compound & space group & system & functional & remark & result \\
\hline
TaHfWMo & P4mm & same cell size and shape as TaNbWMo & hybrid DFT (HSE06) & - & density of states N(E) averaged over approximately E$_{F}$ ± 0.2 eV 0.920 states/eV per atom; avg. Fermi velocity v$_{F}$ 6.079 10⁵ m/s \\
Nb$_{3}$Zn & Pm$\bar{3}$m & same cell size and shape as Zr$_{3}$Zn & hybrid DFT (HSE06) & without LO-TO splitting & highest-frequency Γ mode without LO–TO splitting 159 1/cm \\
ZrHfN2 & P-6m2 & - & PET-OMAD-S (machine-learned potential) & without LO-TO splitting & highest-frequency Γ mode without LO–TO splitting 637 1/cm \\
HgPbS$_{2}$ & P$\bar{4}$m2 & - & DFT-LDA & - & volume per atom 28.8 Å³ per atom \\